According to DD-PBE0 on HSE06 geometries, v$_{Ga}$ in IGZO [P2/m, no. 10] (Ga and Zn ordered in rows, charge -2, spin 1/2, about Cs symmetry, nucleus: Ga with 5 O at 1.81 to 2.15 Å, 2.15 Å from the atom with the most spin) (remark: this charge is never the stable one; a lower, rearranged state exists; the state is in doubt) has a quadrupole coupling eQVzz/h of ⁶⁹Ga of -20.8 MHz and a net spin on the atom (in its Voronoi cell) of -0.005 electrons.
According to r²SCAN on HSE06 geometries, the Si$_{Ga}$–v$_{Ga}$ center in wurtzite gallium nitride (charge -1, spin 1/2, about C1 symmetry, nucleus: Ga with 4 N at 1.92 to 1.96 Å, 1.92 Å from the atom with the most spin, the lower in isotropic coupling's size of 2 such) has a quadrupole coupling eQVzz/h of ⁶⁹Ga of 14.0 MHz and a net spin on the atom (in its Voronoi cell) of -0.007 electrons.
At the PBEsol on HSE06 geometries level, Cu on Ga's site in beta-Ga2O3 [C2/m] (charge 0, spin 1, on the Ga site with 6 O at a mean 2.00 Å, about Cs symmetry, nucleus: Ga with 6 O at 1.94 to 2.08 Å, 3.04 Å from the atom with the most spin, mean of 2 alike) shows a quadrupole coupling eQVzz/h of ⁶⁹Ga of 10.5 MHz and a net spin on the atom (in its Voronoi cell) of 0.001 electrons.
At the DD-PBE0 on HSE06 geometries level, Ga$_{Sn}$ in rutile tin dioxide (charge +1, spin 1, about C2v symmetry, nucleus: Ga with 6 O at 1.90 to 2.21 Å, part of the defect, 2.21 Å from the atom with the most spin) shows a quadrupole coupling eQVzz/h of ⁶⁹Ga of 26.4 MHz and a net spin on the atom (in its Voronoi cell) of -0.012 electrons.
At the DD-PBE0 on HSE06 geometries level, Ga on Si's site in beta-Si3N4 [P63/m] (charge 0, spin 1/2, about Cs symmetry, nucleus: Ga with 4 N at 1.85 to 1.95 Å, part of the defect, 1.95 Å from the atom with the most spin) shows a quadrupole coupling eQVzz/h of ⁶⁹Ga of 26.2 MHz and a net spin on the atom (in its Voronoi cell) of -0.005 electrons.